Crystal; Symmetry; System; Functional; Remark; Result
metal-ferroelectric-metal stack of (111)-oriented Pca2_1 Hf0.5Zr0.5O2 and Rh(111) electrodes at zero bias; -; 6 cation planes thick, ordered alloy, fcc Rh strained to fit the film, abrupt single-domain model, polarization counted from cubic fluorite, with 1/2 O removed for each outermost cation at its top interface, polarized away from the top interface; r2SCAN+rVV10; not checked against measurements; top-interface CBO shift from the stoichiometric-interface value -0.27 eV
amorphous In-Ga-Zn oxide (In:Ga:Zn = 3:1:1); -; "In atom (bonded to 5 O; 3.76 Å from the defect) at an O vacancy holding one H (charge +1; as H on metal; the missing O was bonded to 2 In, 1 Ga and 1 Zn; nearest metals Ga at 1.7 Å, In at 2.2 Å, In at 2.3 Å, Zn at 2.7 Å and Ga at 3.2 Å)"; DFT (r2SCAN); "such values missed their lab check, which had only other elements; a learned potential made the glass; includes a lasting rearrangement of the glass"; "¹¹⁵In nuclear quadrupole coupling constant (C_Q) 307 MHz; EFG tensor asymmetry 0.81"
amorphous oxide with a metal composition of In:Ga:Zn = 1:3:6; -; O atom (bonded to 1 In, 1 Ga and 2 Zn at 1.85 to 2.28 Å), pristine, quenched model 5; LAK on r2SCAN geometries; "such values missed their lab check; a learned potential made the glass; the sign means little, as η is near 1"; ¹⁷O quadrupolar coupling constant C_Q -2.82 MHz
single Y atom on freestanding 1T-HfSe2 monolayer with two Se vacancies at nearest sites on opposite faces; -; -; RPBE on r2SCAN+rVV10 geometries; "the same calculation in r2SCAN+rVV10 missed its lab check; may not be converged; the empty opening is metastable"; "ETS − E_free atom for penetration through the sheet -2.56 eV; transition-state energy for passing through the sheet, relative to an adatom on the pristine sheet 1.18 eV"
zincblende zinc(II) sulfide; #216; interstitial Co; DFT (r2SCAN); -; "Bader charge of the Co atom in charge state +2 0.88 e; Bader charge of the Co atom in charge state +1 0.61 e; Bader charge of the Co atom in charge state 0 0.26 e; Bader charge of the Co atom in charge state -1 0.02 e"
Pt; Fm-3m; P on Pt's site at the coherent twin boundary on (111); DFT (r2SCAN); "this method missed its lab check; a lower structure may be missing"; change in fault energy per 1% of sites, estimated for a dilute random solid solution -14.8 mJ/m²
reaction Rh(Me-amd)(CO)2* → Rh(Me-amd)(CO)* + CO* on Rh(111) precovered with 10.2 H per nm²; -; 1.57 nm² cell, Me-amd: N,N'-dimethylacetamidinate; optB88-vdW//rev-vdW-DF2; the same calculation in rev-vdW-DF2 missed its lab check on clean surfaces' barriers; "Ea,app (from the gas-phase reactant) -3.14 eV; TS energy shift, covered minus clean surface, gas-referenced 0.16 eV"
bare MgO(100); -; one impact of a neutral 50 eV Ar atom, incident along the normal, on a line that passes 1.09 Å from O at the top and 1.11 Å from Mg at the top, slab at 0 K, depths below the host's highest atom, negative above it; r2SCAN molecular dynamics; "the total energy wasn't well conserved; one trajectory, not a mean"; "ΔE_pot(t = 0.8 fs) -0.04 eV; ΔE_pot(t = 5 fs) -0.04 eV; ΔE_pot(t = 9.2 fs) 0.17 eV; ΔE_pot(t = 13.4 fs) 1.76 eV; ΔE_pot(t = 17.8 fs) 9.70 eV; ΔE_pot(t = 21.9 fs) 19.43 eV"
splitting of Al(CH3)3* into Al(CH3)2* and CH3* on the aluminum-terminated (110) face of Al3Ta already carrying 15.1 adsorbed fluorine atoms per square nanometer; -; periodic surface cell of 1.4 square nanometres; harmonic transition-state theory on r2SCAN+rVV10//rev-vdW-DF2; "the same calculation in rev-vdW-DF2 missed its lab check on clean surfaces' barriers; the surface itself rearranges; the layer rearranges into a lower form than its reference; the layer has a lower arrangement that the search missed; counts from the reactant's rearranged layer; the top may be too high, as its layer is in a higher form than the reactant's; the search may have missed a lower arrangement of the layer; may include a further rebuilding of the surface; the path may rise further; only an estimate, as no saddle converged; may be too fast, as any rise to the separated fragments isn't counted"; "log₁₀ of the forward rate constant kf (s⁻¹) at 200 °C 5.5; log₁₀ of the forward rate constant kf (s⁻¹) at 300 °C 6.8; log₁₀ of the forward rate constant kf (s⁻¹) at 400 °C 7.6"
interstitial O in amorphous In-Zn oxide (In:Zn = 1:1); -; at a site where it rests at charge 0 as a peroxide ion, with O bonded to Zn at 1.99 Å, Zn at 2.16 Å, In at 2.21 Å, and O bonded to Zn at 2.12 Å, Zn at 2.19 Å, In at 2.30 Å; HSE06 (relaxed in HSE06); "a learned potential made the glass; not checked against measurements, and a related check on crystals missed; the RPA puts such levels lower in energy; one site in one model; includes a lasting rearrangement of the glass"; (0/−2) charge transition level below the CBM 0.73 eV
tetragonal strontium titanium oxide; -; substitutional Al on the Ti site neighboring interstitial H, charge +1, spin 1/2, about C1 symmetry, nucleus: O with 1 Al at 1.89 Å, 1 Ti at 2.17 Å and 2 Sr at 2.67 to 2.81 Å, with the most spin; r2SCAN on HSE06 geometries; some of the distortion may be the host's own; "¹⁷O CQ -7.75 MHz; spin density integrated over the atom's Voronoi cell 0.464 electrons"
amorphous oxide of In and Ga in the atomic ratio 2:1; -; "In atom (bonded to 6 O; 3.84 Å from the defect) at an O vacancy holding one H (charge -1; as H on metal; the missing O was bonded to 1 In and 2 Ga; nearest metals In at 1.5 Å, Ga at 2.1 Å, Ga at 2.1 Å, In at 3.2 Å and Ga at 3.4 Å)"; LAK on r2SCAN geometries; "such values missed their lab check, which had only other elements; a learned potential made the glass; the structure isn't a minimum in HSE06; it may ionize in a larger cell; metals trap two of the electrons, and in HSE06 such forms are almost never as stable as charge +1"; ¹¹⁵In nuclear quadrupole coupling constant (C_Q) 332 MHz
orthorhombic (Pca2_1) Hf0.5Zr0.5O2(001) ferroelectric capacitor with N-terminated TiN(111) electrodes at zero bias; -; 8 cation planes thick, ordered alloy, rock-salt TiN strained to fit the film, abrupt single-domain model, polarization counted from cubic fluorite, with 1 O added for each outermost cation at its top interface, polarized toward the top interface; LDA on r2SCAN+rVV10 geometries; "not checked against measurements; an electrode reconstructed"; internal electric field along the film normal (positive along the polarization) 0.9 MV/cm
β-trisilicon tetranitride; #176; substitutional Ir on the Si site, charge -1, spin 1, about Cs symmetry, nucleus: Si with 4 N at 1.66 to 1.76 Å, 2.98 Å from the atom with the most spin, mean of 2 alike; DD-PBE0 on HSE06 geometries; "the ground state is unsure; the isotropic part lacks core polarization"; "isotropic HFCC of ²⁹Si -7.87 MHz; silicon-29 dipolar hyperfine coupling constant (A∥ − A_iso)/2 0.65 MHz"
amorphous oxide of In and Zn in the atomic ratio 1:3; -; "Zn atom (bonded to 4 O; 3.13 Å from the defect) at interstitial H (charge -1; as H on metal; nearest metals Zn at 1.5 Å, Zn at 1.8 Å, Zn at 2.1 Å, Zn at 2.7 Å and Zn at 3.1 Å)"; HSE06 on r2SCAN geometries; "such values missed their lab check; a learned potential made the glass; usually not the lowest form at this charge"; ⁶⁷Zn quadrupolar coupling constant C_Q -15.6 MHz
the gas-phase protolysis Al(C2H5)3 + CH3SH → Al(C2H5)2(CH3S) + C2H6; -; -; transition-state theory with Eckart tunneling on PW6B95-D3(BJ)//ωB97X-D3(BJ); the same calculation in ωB97M-V missed its lab check on rates; "log10 of the bimolecular rate constant in cm³/(molecule·s) at 100 °C (high-pressure limit) -15.5; log10 of the bimolecular rate constant in cm³/(molecule·s) at 200 °C (high-pressure limit) -15.3; log10 of the bimolecular rate constant in cm³/(molecule·s) at 300 °C (high-pressure limit) -15.2; log10 of the bimolecular rate constant in cm³/(molecule·s) at 400 °C (high-pressure limit) -15.1"
Ge(001) 2×1 surface without co-adsorbates; -; "reaction GaCH3* → Ga* + CH3* (decomposition of an adsorbed fragment; the group's CH3 moves to a surface Ge atom that is two bonds from its site) bridging the two atoms of one dimer (Ge and Ge), 2.56 nm² simulation cell"; r2SCAN+rVV10; the surface rearranged as it relaxed; d_C-Ge (new bond, final state) 1.97 Å
zircon-type hafnium orthosilicate; -; substitutional Al on the Si site neighboring Si on the Hf site, minimum-energy configuration at every charge state; DD-r2SCAN; "the supercell may bias an open shell's anisotropy; not checked against measurements"; "lowest principal value of the defect elastic dipole, q = -2, Fermi energy at the valence-band maximum (expansion positive) 6.5 eV; intermediate principal value of the elastic dipole tensor (positive = expansive) for charge state -2, Fermi level at the VBM 13.3 eV; maximum principal elastic dipole, charge -2, EF − E_VBM = 0 (positive for expansion) 23.5 eV"
SiO2/Si(001) interface; -; "O atom (bonded to 2 Si at 1.60 to 1.66 Å with an angle of 138°; 1.6 Å from the defect's centre; 0.8 Å into the Si from the interface) at a Si dangling bond (backed by two Si and one O) (charge +1; 1.7 Å into the Si from the interface) in a stack"; hybrid DFT (HSE06); one small model of the interface; IAO atomic charge of oxygen in the electronic ground state -0.85 e
CuAu-ordered GaAlAs2; #115; substitutional Br on the As site, ordered alloy, at the chemical-potential limit that minimizes the defect formation energy, μ_Br = -1.56 eV and μ_As = -0.9 eV referenced to the elements; r2SCAN with HSE06 band edges; not checked against measurements; "charge-state +2 formation energy (EF at the VB maximum) 0.14 eV; charge-state +1 formation energy (EF at the VB maximum) 1.54 eV; charge-state 0 formation energy (EF at the VB maximum) 2.94 eV; charge-state -1 formation energy (EF at the VB maximum) 4.90 eV; charge-state -2 formation energy (EF at the VB maximum) 6.82 eV; formation energy for EF in the middle of the band gap 1.98 eV"
aluminium (Al); #225; vacancy-mediated Ru diffusion, Al-site substitutional–vacancy pair, vacancy also on the Al site; RPBE on r2SCAN geometries; not checked against measurements; "activation energy for migration in three dimensions 1.80 eV; maximum saddle-point energy of the dopant-moving jumps, with the lowest dopant–vacancy pair as zero 1.80 eV; solute–vacancy binding enthalpy at 0 K (positive when the pair is bound) -0.06 eV"
beta-gallia; #12; substitutional Mg on the Ga site neighboring substitutional Zn on the Ga site, charge 0, spin 1, on the Ga site with 4 O at a mean 1.84 Å and the Ga site with 6 O at a mean 2.00 Å, about C1 symmetry, nucleus: O with 3 Ga at 1.86 to 2.00 Å, 2.49 Å from the atom with the most spin; PBEsol on HSE06 geometries; the ground state is unsure; "Fermi contact hyperfine coupling a_iso of ¹⁷O -12.5 MHz; A_dip(¹⁷O) (A∥ = A_iso + 2A_dip) -15.0 MHz; ¹⁷O CQ 2.53 MHz; spin density integrated over the atom's Voronoi cell 0.186 electrons"
a CuInP2S6-type monolayer of CuBiP2S6; -; relaxed from a polar start, dipole pointing up; DFT-PBEsol; the same calculation in r2SCAN+rVV10 missed its lab check; Δz of the mobile cation above the central plane 1.349 Å
amorphous oxide of Ga and Zn in the atomic ratio 1:5; -; "O atom (bonded to 1 Ga and 2 Zn; 2.81 Å from the defect) at an O vacancy holding two H (charge 0; as two H on metals; the missing O was bonded to 1 Ga and 3 Zn; nearest metals Ga at 1.8 Å, Zn at 2.0 Å, Zn at 2.7 Å, Zn at 2.8 Å and Zn at 3.1 Å)"; DFT (r2SCAN); "such values missed their lab check; a learned potential made the glass"; "¹⁷O quadrupolar coupling constant C_Q 4.94 MHz; EFG tensor asymmetry 0.52"